## monoclinic Ag2 Ga2 S1 Se3 (C2)
derived from AMSET without the carriers' screening of phonons (r2SCAN's bands fitted to HSE06's, with spin-orbit coupling), and from the phonons' Boltzmann equation (r2SCAN) results
peak figure of merit with holes at 600 K for the lattice scaled from 300 K: 0.845

## orthorhombic Cd1 Se4 Zn3 (Pmn2_1)
derived from AMSET without the carriers' screening of phonons (r2SCAN's bands fitted to HSE06's, with spin-orbit coupling), and from the phonons' Boltzmann equation (r2SCAN) results
peak figure of merit with holes at 600 K for the lattice scaled from 300 K: 0.115

## RaTa8O14 (Pbam)
derived from AMSET without the carriers' screening of phonons (r2SCAN's bands fitted to HSE06's, with spin-orbit coupling), and from the phonons' Boltzmann equation (r2SCAN) results
peak figure of merit with holes at 600 K for the lattice scaled from 300 K: 0.0174

## CuCd2GaTe4 (I-42m)
derived from AMSET without the carriers' screening of phonons (r2SCAN's bands fitted to HSE06's, with spin-orbit coupling), and from the phonons' Boltzmann equation (r2SCAN+rVV10) results
peak figure of merit with holes at 600 K for the lattice scaled from 300 K: 0.411

## Al2SbP (I-42d)
derived from AMSET without the carriers' screening of phonons (r2SCAN's bands fitted to HSE06's, with spin-orbit coupling), and from the phonons' Boltzmann equation (r2SCAN+rVV10) results
peak figure of merit with holes at 600 K for the lattice scaled from 300 K: 0.113

## tetragonal Al2 Ge1 S1 (I-42d)
derived from AMSET without the carriers' screening of phonons (r2SCAN's bands fitted to HSE06's, with spin-orbit coupling), and from the phonons' Boltzmann equation (r2SCAN) results
peak figure of merit with holes at 600 K for the lattice scaled from 300 K: 0.221

## monoclinic Cu2 Mg1 S2 Se2 Si1 (C2)
derived from AMSET without the carriers' screening of phonons (r2SCAN's bands fitted to HSE06's, with spin-orbit coupling), and from the phonons' Boltzmann equation (r2SCAN) results
peak figure of merit with holes at 600 K for the lattice scaled from 300 K: 0.386

## monoclinic Ga2 S1 Te2 (Cc)
derived from AMSET without the carriers' screening of phonons (r2SCAN's bands fitted to HSE06's, with spin-orbit coupling), and from the phonons' Boltzmann equation (r2SCAN+rVV10) results
peak figure of merit with holes at 600 K for the lattice scaled from 300 K: 0.203

## chalcopyrite CuGaS2
derived from AMSET without the carriers' screening of phonons (r2SCAN's bands fitted to HSE06's, with spin-orbit coupling), and from the phonons' Boltzmann equation (r2SCAN) results
peak figure of merit with holes at 600 K for the lattice scaled from 300 K: 0.217

## SiS (Cmc21)
derived from AMSET without the carriers' screening of phonons (r2SCAN's bands fitted to HSE06's, with spin-orbit coupling), and from the phonons' Boltzmann equation (r2SCAN+rVV10) results
peak figure of merit with holes at 600 K for the lattice scaled from 300 K: 0.093

## hexagonal Ba3 C3 Co1 N3 (P6_3/m)
derived from AMSET without the carriers' screening of phonons (r2SCAN's bands fitted to HSE06's, with spin-orbit coupling), and from the phonons' Boltzmann equation (r2SCAN) results
peak figure of merit with holes at 600 K for the lattice scaled from 300 K: 0.203

## CaBi4O9 (P2/c)
derived from AMSET without the carriers' screening of phonons (r2SCAN's bands fitted to HSE06's, with spin-orbit coupling), and from the phonons' Boltzmann equation (r2SCAN) results
peak figure of merit with holes at 600 K for the lattice scaled from 300 K: 0.114

## tetragonal Be1 Cd1 Te2 (I-42d)
derived from AMSET without the carriers' screening of phonons (r2SCAN's bands fitted to HSE06's, with spin-orbit coupling), and from the phonons' Boltzmann equation (r2SCAN) results
peak figure of merit with holes at 600 K for the lattice scaled from 300 K: 0.215

## Ag2In2TeS3 (C2)
derived from AMSET without the carriers' screening of phonons (r2SCAN's bands fitted to HSE06's, with spin-orbit coupling), and from the phonons' Boltzmann equation (r2SCAN) results
peak figure of merit with holes at 600 K for the lattice scaled from 300 K: 0.62

## triclinic Al1 Cu2 In1 S3 Se1 (P1)
derived from AMSET without the carriers' screening of phonons (r2SCAN's bands fitted to HSE06's, with spin-orbit coupling), and from the phonons' Boltzmann equation (r2SCAN) results
peak figure of merit with holes at 600 K for the lattice scaled from 300 K: 0.348

## triclinic Cu2 Ga1 In1 S3 Te1 (P1)
derived from AMSET without the carriers' screening of phonons (r2SCAN's bands fitted to HSE06's, with spin-orbit coupling), and from the phonons' Boltzmann equation (r2SCAN) results
peak figure of merit with holes at 600 K for the lattice scaled from 300 K: 0.341